DFT results

| formula | space group | system | theory | static permittivity |
|---|---|---|---|---|
| HfO4Sn | No. 15 | +1.5% equibiaxial strain in (100) | DFT-PBEsol | 23.1 |